Simulation summary

Cd$_6$S$_3$Se$_2$Te (Cm, no. 8), -0.5% uniaxial strain along [100] / DFT-LDA (remark: doubtful: the gap is so narrow that the bands may be inverted) / CBM effective mass 0.06 m0
YGaN$_2$ (P3m1, no. 156) / revPBE / CBM effective mass 0.13 m0
LuY$_2$O$_4$Cl (P4/mmm, no. 123) / DFT (PBEsol) / CBM effective mass 0.51 m0
ordered Hf$_{0.5}$Zr$_{0.5}$O$_2$ (P$\bar{4}$m2, no. 115) / vdW-DF-C09 / CBM effective mass 0.82 m0
SnGeBi$_4$Te$_8$, free-standing 2D crystal / DFT-LDA / CBM effective mass 0.10 m0
PbCaF$_4$ (R$\bar{3}$m, no. 166) / PBE+D3(BJ) / CBM effective mass 0.59 m0
CaMgNH (I-4m2) / r2SCAN meta-GGA / CBM effective mass 0.45 m0
Y2PbTiO6 (R32) / DFT (PBEsol) / CBM effective mass 2.35 m0
ordered Cd$_{0.8}$Zn$_{0.2}$Se (I$\bar{4}$m2, no. 119), +0.8% uniaxial strain along [001] / r2SCAN meta-GGA / CBM effective mass 0.10 m0
wurtzite AlSb (P63mc), +1.5% biaxial strain in the (0001) plane / DFT-LDA / CBM effective mass 0.14 m0 [experiment: unstrained AlSb (F-43m): electron mass 0.3 m_e (mean value)]
Al4TeSe2S (R3m) / PBE+D3(BJ) / CBM effective mass 0.43 m0
cubic perovskite calcium metastannate (Pm$\bar{3}$m, no. 221) / GLLB-SC / CBM effective mass 0.27 m0
alpha-quartz germanium(IV) oxide (P3$_1$21, no. 152) / DFT (PBE) / CBM effective mass 0.42 m0
ordered Zr$_{0.5}$Ti$_{0.5}$O$_2$ (I4$_1$/amd, no. 141), +1.5% biaxial strain in the (100) plane, other dimensions held / DFT-LDA / CBM effective mass 1.23 m0
Pb$_2$TiSnO$_6$ (Pmm2, no. 25) / DFT (PBE) / CBM effective mass 0.61 m0
antifluorite magnesium methanide, -3.6% uniaxial strain along [001] / DFT (PBEsol) / CBM effective mass 0.26 m0
alpha-trisilicon tetranitride (P31c, no. 159), -1.5% uniaxial strain along [11-20], other dimensions held / DFT (PBEsol) / CBM effective mass 0.68 m0 [experiment: Si3N4 (amorphous): electron mass 0.5 m_e (film, approximate value)]
SrGa2PbO6 (R-3), at 3 GPa / r2SCAN meta-GGA / CBM effective mass 0.39 m0
Ba$_2$ZrSnO$_6$ (P4/mmm, no. 123) / DFT (PBEsol) / CBM effective mass 0.31 m0
InAl$_2$F$_9$ (P4/mmm, no. 123), at 6 GPa / DFT (PBEsol) / CBM effective mass 0.66 m0
MgCdSiGeO$_6$ (R3, no. 146) / r2SCAN meta-GGA / CBM effective mass 0.32 m0
Zr3TeSe3S2 (R3) / DFT (PBE) (remark: doubtful: the gap is so narrow that the bands may be inverted) / CBM effective mass 0.44 m0
ordered Ga$_{0.75}$Al$_{0.25}$P (R3m, no. 160), -1.2% biaxial strain in the (0001) plane / DFT (PBE) / CBM effective mass 0.41 m0
Cs3LuF3Br3 (R3m), at 1 GPa / DFT (PBE) / CBM effective mass 0.42 m0